First-principles data

formula & space group & method & result \\
\hline
Zn3SiP2Se2 & P-4m2 & r²SCAN+rVV10 & modulus of elasticity in shear 41 GPa; elastic modulus 105 GPa \\
Ca2FeOsO6 & Pna2_1 & r²SCAN+U with independent particles and r²SCAN+U's gap, at long wavelengths & static birefringence Δn (IPA) 0.171; index of refraction n(λ → ∞) at the independent-particle level 2.65 \\
Bi2MgTiO6 (bismuth magnesium titanate) & R3 & DFT-HSE06 & electronic dielectric constant 5.26; minimum optical phonon frequency at q = 0 75 cm^-1; highest zone-centre phonon wavenumber with the longitudinal-optical (LO) correction 727 cm^-1 \\
Sc3V5N & P4/mmm & DFT-r2SCAN & modulus of elasticity in shear 60 GPa; elastic modulus 154 GPa \\